Calculated properties

We ran harmonic transition-state theory on optB88-vdW//rev-vdW-DF2 on the reaction Si2H6* → 2 SiH3* on Si-terminated PtSi(011) (axes b < a < c) precovered with 15.8 Si per nm² (cell cross-section 1.58 nm^2) (remark: the same calculation in rev-vdW-DF2 missed its lab check on clean surfaces' barriers; the search may have missed a lower arrangement of the layer) and found that its log10 of the rate constant of the forward reaction in s⁻¹ at 200 °C is 1.3, its log10 of the rate constant of the forward reaction in s⁻¹ at 300 °C is 3.1, its log10 of the rate constant of the forward reaction in s⁻¹ at 400 °C is 4.5 and its log10 of the reaction probability per gas-surface collision at 300 °C is -7.7. When the N(CH3)2* → CH3NCH2* + H* step on a η2-CuAl(001) slab with Al/Cu termination, Miller indices referred to axes b < c < a is calculated with optB88-vdW//rev-vdW-DF2 (remark: not checked against measurements), the ΔE_rxn (species adsorbed separately) is 0.02 eV. When S on O's site next to Ti on Hf's site in monoclinic HfO2 [P21/c] (charge -2, spin 1, on the O site with 3 Hf at a mean 2.08 Å, about C1 symmetry, nucleus: O with 3 Hf at 2.10 to 2.19 Å and 1 Ti at 2.28 Å, 2.28 Å from the atom with the most spin) is calculated with HSE, the isotropic ¹⁷O HFCC is 1.87 MHz, the ¹⁷O anisotropic HFCC A_aniso (A∥ = A_iso + 2A_aniso) is -0.57 MHz, the N↑ − N↓ in the atom's Voronoi cell is 0.028 electrons, the atomic s spin population ρ_s (PAW sphere) is -0.001 electrons and the site-projected net spin of p character (PAW sphere) is -0.001 electrons. When the reaction B-C + CH3OH → B-OCH3 + H-C of one molecule with one B-C bond in amorphous Si28B24N54C8H10 cell representing SiBCN with 8 at.% H (attack at B with 2 N and 1 C nearest neighbors, breaking a typical 1.6 Å bond to C, which has 4 B neighbors and bond angles of 108°, 118° and 119° with that bond) is calculated with PBE0-D3(BJ) on r²SCAN+rVV10 geometries (remark: barely checked against measurements; the glass is a bond-switching model; this glass's gap and easiest reactions may be those of defects; probably about 0.2 eV too low, to judge by coupled cluster on molecules), the energy of the activated complex relative to the free gas and the bare glass is 1.33 eV and the E_act with respect to the molecule's most favorable state next to the bond is 2.15 eV. When Re interstitial in a-Ni50Ta50 (relaxed from the largest voids, site-averaged) is calculated with r²SCAN (remark: a learned potential made the glass), the Q_B(Re) at the TS of the lowest-E_a hop is -1.01 e, the QTAIM atomic volume of Re at the saddle point of the hop with the smallest migration barrier is 19.3 Å3, the m_Re at the transition state (TS) of the lowest-barrier hop is 0 μB and the minimum Re–neighbour separation at the saddle point of the most facile hop is 2.43 angstrom. When the W–Si complex (W_Hf–Si_Hf) in ordered Hf0.5Zr0.5O2 [Pc] (polar orthorhombic phase, Hf and Zr in alternate (001) planes, charge 0, spin 1, about C1 symmetry, nucleus: Zr with 7 O at 2.11 to 2.30 Å, 3.36 Å from the atom with the most spin) is calculated with r²SCAN on HSE06 geometries, the N↑ − N↓ in the atom's Voronoi cell is 0.013 electrons. When an O atom (neighbours In at 2.10 Å (which has 4 O), In at 2.11 Å (6 O), In at 2.12 Å (5 O), Zn at 2.49 Å (5 O); 3.54 Å from the defect) at an O vacancy holding one H (charge 0; as H on metal; the missing O was bonded to 2 In and 1 Ga; nearest metals In at 2.1 Å, Ga at 2.2 Å, In at 2.4 Å, Zn at 3.8 Å and In at 3.9 Å) in a-InGaZnO (In:Ga:Zn = 10:1:1) is calculated with HSE06 on r²SCAN geometries (remark: a learned potential made the glass; it may ionize in a larger cell; this form is never the stable one in HSE06), the s contribution to the local spin moment in the PAW sphere is 0.006 electrons and the spin-up minus spin-down p occupancy of the atom's PAW sphere is 0.062 electrons. When La interstitial in a-Nb2O5 (charge state +3, averaged over cells) is calculated with r²SCAN+rVV10 on r²SCAN geometries (remark: not checked against measurements; a learned potential made the glass; a lower path may be missing; the glass settles at the lowest site, which raises the barrier), the effective migration barrier over 10 Å, measured from the lowest site is 2.75 eV. When an added F atom (bonded to 1 Si at 1.67 Å and 1 Hf at 2.66 Å with an angle of 119°; 0.5 Å into the amorphous HfO2 from the interface) at an O vacancy with added F (charge +1; 0.5 Å into the amorphous HfO2 from the interface) in a stack of HfO2 on Si(001) is calculated with PBEsol ΔSCF on HSE06 geometries (remark: atoms' shifts narrowly missed their lab check; one small model of the interface), the Si-VBM-referenced F 1s binding energy E_b with single-line calibration to experiment is 686.33 eV. We ran HSE06 on r²SCAN geometries on an O atom (bonded to 3 In at 2.04 to 2.15 Å) in amorphous In-Zn oxide (In:Zn = 2:1) (defect-free, quenched sample 3) (remark: such values missed their lab check; a learned potential made the glass) and found that its ¹⁷O quadrupolar coupling constant C_Q is 2.94 MHz. We ran r²SCAN+rVV10 on rev-vdW-DF2 geometries on an ordered monolayer of the phosphonic acid C12H11O3P (R-PO(OH)2 → RPO3H* + ½ H2, R = biphenyl-4-yl) on bare (111)-oriented silver surface (3.47 molecules/nm², 1 per cell) (remark: this kind of calculation missed its lab check; such changes were mostly too negative) and found that its work function difference (coated minus uncoated) is -0.60 eV. When the etch step (*N)2(*NH)Sn(NH2) + HF(g) + H2O(g) → (*N)2(*NH)SnF + H2O(g) + NH3(g) (HF replacing NH2, with H2O as the proton's relay; Sn in place of the reacting Si atom) on β-Si3N4(0001) with 6.0 NH2 and 6.0 NH per nm² (1.50 nm² cell) is calculated with r²SCAN+rVV10 (remark: a proton is already shared or passed in the adsorbed state), the zero-point energy term ΔZPE in the reaction barrier from the adsorbed state is -0.07 eV and the zero-point contribution to the pre-reaction co-adsorption energy of the two molecules is 0.15 eV. We ran LAK on r²SCAN geometries on an O atom (bonded to 1 In, 1 Ga and 1 Zn; 2.80 Å from the defect) at an O vacancy holding two H (charge +2; as one H on metal and a hydroxyl; the missing O was bonded to 1 In and 2 Ga; nearest metals Ga at 1.9 Å, In at 1.9 Å, Ga at 3.1 Å, Ga at 3.2 Å and Ga at 3.6 Å) in a-InGaZnO (In:Ga:Zn = 2:3:1) (remark: such values missed their lab check; a learned potential made the glass; includes a lasting rearrangement of the glass) and found that its ¹⁷O quadrupolar coupling constant C_Q is 5.01 MHz. We ran binary-encounter-Bethe (BEB) theory on G0W0 levels//ωB97X-D3(BJ) on gaseous nPrOH (name: 1-propanol) (remark: not checked against measurements) and found that its total electron impact ionisation cross-section at 100 eV is 10.6 Å², its total electron impact ionisation cross-section at 200 eV is 8.55 Å², its total electron impact ionisation cross-section at 500 eV is 5.07 Å² and its total electron impact ionisation cross-section at 1000 eV is 3.09 Å². We ran r²SCAN on O on N's site next to a vacancy of N in wurtzite GaN [P63mc] (net spin 1 μB at charge +1 and 0 μB at charge 0) (remark: such barriers missed their lab check, and real ones can be far lower) and found that its electron capture barrier E_b (classical, CCD, initial charge state q = +1) is 0.03 eV, its non-radiative electron-capture barrier by Marcus theory, starting from charge state +1 is 0.03 eV, its classical thermal barrier for hole capture from the 1D configuration-coordinate model, starting charge state 0 is 0.64 eV and its Marcus barrier height for hole trapping at the defect with charge 0 is 0.59 eV. When the CHCCH/Ir(100) adsorption system is calculated with optB88-vdW//rev-vdW-DF2 (remark: the same calculation in rev-vdW-DF2 missed its lab check), the formation energy relative to CH4(g) and H2(g) is 2.74 eV. When the ligand transfer F* + AlCl(CH3)2 → CH3* + AlFCl(CH3), which hands CH3 to a top In atom (originally bonded to 6 F) on InF3(01-12) (1.17 nm² cell) is calculated with RPBE//r²SCAN+rVV10 (remark: r2SCAN+rVV10 missed its lab check on barriers; a more strongly bound state lies off this path), the overall activation energy with desorption included, taken as the largest climb from any state to a later one is 0.72 eV. When a Ga atom (bonded to 4 O; 3.24 Å from the defect) at an O vacancy (charge 0; the missing O was bonded to 1 Ga and 2 Zn; nearest metals Ga at 1.5 Å, Zn at 1.6 Å, Zn at 2.5 Å, Ga at 3.2 Å and Ga at 3.5 Å) in amorphous Ga-Zn oxide (Ga:Zn = 5:1) is calculated with r²SCAN (remark: not checked against measurements; a learned potential made the glass; with the core hole its sign may differ), the initial-state Ga 1s binding energy relative to the average for gallium in the defect-free film is 0.03 eV and the defect-induced initial-state shift in the Ga 1s binding energy of the same atom is -0.01 eV. When an ordered monolayer of the thiol C10H5F17S (R-SH → RS* + H*, R = 1H,1H,2H,2H-perfluorodecyl, H* on a surface anion) on unpassivated (110) face of rutile-structured TiO2 (2.61 molecules/nm², 1 per cell) is calculated with rev-vdW-DF2 (remark: not checked against measurements; sensitive to the slab's thickness), the ΔE_rxn per molecule (vs uncoated surface + gas, negative if favourable) is -1.49 eV and the monolayer formation energy per unit area from the uncoated surface and the gas (negative if favourable) is -3.9 eV/nm². When a freestanding 1.73 nm (010) film of zirconium disilicide (ZrSi2) [Cmcm] (11 atomic layers, Si termination top and bottom, bulk-truncated d_12(Si–Zr) = 2.14 Å) is calculated with r²SCAN, the relaxed interlayer spacing d_1,2 (layers numbered from the top) is 2.237 angstrom, the relaxed interlayer spacing d_2,3 (layers numbered from the top) is 0.679 angstrom and the relaxed interlayer spacing d_3,4 (layers numbered from the top) is 1.580 angstrom. When a Si dangling bond (backed by three C) with added Cl near the interface of Al2O3 on 4H-SiC(0001) (0.9 Å into the 4H-SiC from interface 1, the Si face, (0001), of 4H-SiC against Al2O3) is calculated with HSE (remark: one site in one model; the site was built around H, so may be tight; a lower structure may be missing; the passivant also bonds to other atoms; not checked against measurements), the passivation energy (negative if exothermic) relative to molecular Cl2, for E_F at the 4H-SiC mid-gap is -2.85 eV and the ΔE_pass for HCl → 1/2 H2 passivation (exothermic < 0), E_F at midgap of 4H-SiC is -1.87 eV. When the vacancy–Sn complex (V_Si–Sn_Si) in alpha-quartz silica (total spin moment of 1 μB in the -1 charge state and 0 μB in the -2 charge state, with a metastable structure in the -2 charge state) is calculated with r²SCAN (remark: the same atoms are lower as another defect; it has rearranged away from the named sites; such values missed their lab check), the lattice relaxation energy in charge state -1, starting from the relaxed structure of charge state -2 is 1.20 eV and the lattice relaxation energy in charge state -2, starting from the relaxed structure of charge state -1 is 1.86 eV. When Si–Si bond cleavage in the silicon cluster model Si(SiH3)3-SiH3 by OH⁻ in the presence of N(CH3)4⁺ in aqueous solution (3 extra explicit H2O, [preassociated etchant] = 1 M, associative mechanism) is calculated with PBE0-D3(BJ)/SMD//B3LYP-D4 (remark: this method missed its lab check), the product-complex free energy at 25 °C, referenced to the free reactants is -31.2 kJ/mol. When a freestanding 0.41 nm (10-11) film of vanadium disilicide (VSi2) [P6_222] (9 atomic layers, symmetric Si termination, as-cut d_12 = 0.60 Å to the subsurface Si layer, T = 300 K, I ∥ [11-2-3]) is calculated with r²SCAN (remark: not checked against measurements; magnetic here, unlike the bulk, perhaps spuriously), the ballistic electrical conductance per unit transverse length is 1.36 G₀/nm, the ballistic electrical conductance divided by cross-section area is 0.259 ×10¹⁵ S/m², the per-area ballistic conductance ratio (G/A)/(G/A)_bulk is 0.591, the bulk-normalized conductivity (CRTA, same τ as bulk) is 0.380 and the majority-spin ballistic conductance fraction G_maj/(G_maj + G_min) is 29 %.